Simulation summary

| formula | space group | system | measured | theory | computed bandgap [eV] |
|---|---|---|---|---|---|
| ordered Be2Zr0.5Ti0.5 | Immm | - | - | SOGGA | 0.00 |
| ScC3O6H3 | R3m | - | - | DFT (LDA) | 3.46 |
| BaCdPt2Al | I-4m2 | on the lattice of BaCdPt2In | - | HSEsol | 0.00 |
| GeO2 | Pa-3 | - | GeO2 (rutile, P42/mnm): band gap = 4.68 eV | DFT-r2SCAN | 1.92 |
| Pt5Au4 | I4/mmm | - | - | DFT-PBEsol | 0.00 |
| LaBi2O4Br | P4/mmm | lattice parameters set to YBi2O4Br values | - | PBE0-1/3+SOC | 3.07 |
| Li2PdH4 | I4/mmm | - | - | LDA+SOC | 1.16 |
| Ga4N2PAs | P-42m | - | - | vdW-DF3-opt2 | 0.00 |
| LuSc3Zn2In2 | I4mm | - | - | DFT-HSE06 | 0.00 |
| Ga2Al2PSb2As | C2 | - | - | r2SCAN-L | 1.06 |
| CaLa2Ir | R3m | 6 GPa | - | DFT-HSE06 | 0.00 |
| PtTeCl2 | P21/m | - | - | evGW@r2SCAN | 2.75 |